Ag2Pd (001) surface (I4/mmm), 17.8 Å thick film / PBEsol+SOC / calculated E_gap: 0.00 eV